Calculated properties

* Ba2GeTe2Se2 (Pnma): r2SCAN+rVV10 ΔH_f -1.41 eV per atom
* AuSb2 (Pnnm), nonmagnetic calculation: r2SCAN+rVV10 ΔH_f -0.03 eV per atom [observed: AuSb2 (Pa-3): formation enthalpy -19.5 kJ/mol (298 K)]